Calculated properties

At the r2SCAN level, K₃GdP₂O₈ (P2₁/m, monoclinic) (evaluated at temperature T = 300 K) shows a frequency below which heat is carried in 100 nm grains (50%) of 54 cm-1 and a frequency below which heat is carried in 100 nm grains (90%) of 194 cm-1.
At the r2SCAN+rVV10 level, Cs3Ac3ThSe8 (R-3m) (at 300 K) shows a frequency below which heat is carried in 100 nm grains (50%) of 35 cm-1 and a frequency below which heat is carried in 100 nm grains (90%) of 88 cm-1.
According to r2SCAN, double perovskite TaGaCa₂O₆ (evaluated at temperature T = 300 K) has a frequency below which heat is carried in 100 nm grains (50%) of 89 cm-1 and a frequency below which heat is carried in 100 nm grains (90%) of 311 cm-1.
At the r2SCAN level, rubidium neodymium oxide (RbNdO₂) (R3̄m, rhombohedral) (evaluated at temperature T = 600 K) shows a frequency below which heat is carried in 100 nm grains (50%) of 88 cm-1 and a frequency below which heat is carried in 100 nm grains (90%) of 186 cm-1.
At the r2SCAN level, calcium hafnate (CaHfO₃) (R3̄, rhombohedral) (evaluated at temperature T = 600 K) shows a frequency below which heat is carried in 100 nm grains (50%) of 74 cm-1 and a frequency below which heat is carried in 100 nm grains (90%) of 222 cm-1.
At the r2SCAN level, calcium hydrogen difluoride (Ca(HF₂)₂) (Fddd, orthorhombic) (evaluated at temperature T = 300 K) shows a frequency below which heat is carried in 100 nm grains (50%) of 93 cm-1 and a frequency below which heat is carried in 100 nm grains (90%) of 235 cm-1.
At the r2SCAN level, barium lanthanum fluoride (Ba₂LaF₆) (Immm, orthorhombic) (evaluated at temperature T = 300 K) shows a frequency below which heat is carried in 100 nm grains (50%) of 56 cm-1 and a frequency below which heat is carried in 100 nm grains (90%) of 131 cm-1.
At the r2SCAN level, barium strontium fluoride (Ba₃SrF₈) (I4/mmm, tetragonal) (evaluated at temperature T = 300 K) shows a frequency below which heat is carried in 100 nm grains (50%) of 60 cm-1 and a frequency below which heat is carried in 100 nm grains (90%) of 181 cm-1.
According to r2SCAN+rVV10, neodymium ytterbium sulfide (NdYb₃S₆) (P2₁/m, monoclinic) (evaluated at temperature T = 300 K) has a frequency below which heat is carried in 100 nm grains (50%) of 56 cm-1 and a frequency below which heat is carried in 100 nm grains (90%) of 105 cm-1.
At the r2SCAN level, barium calcium cobalt nitride (BaCaCoN₂) (C2/m, monoclinic) (evaluated at temperature T = 300 K) shows a frequency below which heat is carried in 100 nm grains (50%) of 58 cm-1 and a frequency below which heat is carried in 100 nm grains (90%) of 144 cm-1.
At the r2SCAN+U level, vanadium dioxide (VO₂) (P1̄, triclinic) (evaluated at temperature T = 300 K) shows a frequency below which heat is carried in 100 nm grains (50%) of 97 cm-1 and a frequency below which heat is carried in 100 nm grains (90%) of 339 cm-1.
At the r2SCAN level, strontium vanadium nitride (Sr₂VN₃) (C2/c, monoclinic) (evaluated at temperature T = 300 K) shows a frequency below which heat is carried in 100 nm grains (50%) of 90 cm-1 and a frequency below which heat is carried in 100 nm grains (90%) of 397 cm-1.
At the r2SCAN+U level, double perovskite MoMnBa₂O₆ (Fm3̄m, cubic) (evaluated at temperature T = 600 K) shows a frequency below which heat is carried in 100 nm grains (50%) of 81 cm-1 and a frequency below which heat is carried in 100 nm grains (90%) of 250 cm-1.
According to r2SCAN, calcium magnesium tungstate (Ca₂MgWO₆) (P2₁/c, monoclinic) (evaluated at temperature T = 600 K) has a frequency below which heat is carried in 100 nm grains (50%) of 79 cm-1 and a frequency below which heat is carried in 100 nm grains (90%) of 336 cm-1.
At the r2SCAN level, SrCaC₂O₆ (Pmc2₁, orthorhombic) (evaluated at temperature T = 300 K) shows a frequency below which heat is carried in 100 nm grains (50%) of 67 cm-1 and a frequency below which heat is carried in 100 nm grains (90%) of 223 cm-1.
At the r2SCAN+rVV10 level, InAgSiSe₄ (I4̄, tetragonal) (evaluated at temperature T = 600 K) shows a frequency below which heat is carried in 100 nm grains (50%) of 26 cm-1 and a frequency below which heat is carried in 100 nm grains (90%) of 68 cm-1.